LAK on r2SCAN geometries run on amorphous InGaZnO4, In atom (bonded to 6 O; 2.78 Å from the defect) at interstitial H (charge +1; as a hydroxyl; nearest metals Zn at 2.2 Å, In at 2.6 Å, Ga at 2.7 Å, In at 2.8 Å and Ga at 2.9 Å) (remark: such values missed their lab check, which had only other elements; a learned potential made the glass) finished: quadrupole coupling C_Q of ¹¹⁵In = 106 MHz
r²SCAN run on amorphous In2O3, In atom (bonded to 6 O; 3.83 Å from the defect) at interstitial H (charge -1; as H on metal; nearest metals In at 1.9 Å, In at 1.9 Å, In at 2.7 Å, In at 2.7 Å and In at 3.4 Å) (remark: such values missed their lab check, which had only other elements; a learned potential made the glass; usually not the lowest form at this charge; includes a lasting rearrangement of the glass) finished: quadrupole coupling C_Q of ¹¹⁵In = 247 MHz, field-gradient asymmetry η = 0.89